formula & case & method & remark & result \\
\hline
interstitial Ge in amorphous Ru46W28N26 & starting positions at the largest voids, after relaxation, mean over sites & r²SCAN & this method missed its lab check; a learned potential made the glass; other atoms move most in some hops; single hops understate the barrier to diffusion & migration barrier of the lowest-energy single hop, relative to its starting site 1.35 eV \\
interstitial Na in amorphous W64B20N16 & starting positions at the largest voids, after relaxation, mean over sites & r²SCAN & this method missed its lab check; a learned potential made the glass; single hops understate the barrier to diffusion & migration barrier of the lowest-energy single hop, relative to its starting site 1.54 eV; solution energy at the saddle point of the lowest-barrier hop, relative to bulk Na 4.09 eV \\
interstitial Ta in amorphous Ru80P20 & starting positions at the largest voids, after relaxation, mean over sites & RPBE on r2SCAN geometries & the same calculation in r2SCAN missed its lab check; a learned potential made the glass; other atoms move most in some hops; single hops understate the barrier to diffusion & migration barrier of the lowest-energy single hop, relative to its starting site 1.26 eV \\
an extra Zn atom in amorphous Ni50Zr50 & relaxed from the largest voids, mean over sites & r²SCAN & this method missed its lab check; a learned potential made the glass; single hops understate the barrier to diffusion & migration barrier of the lowest-energy single hop, relative to its starting site 0.76 eV \\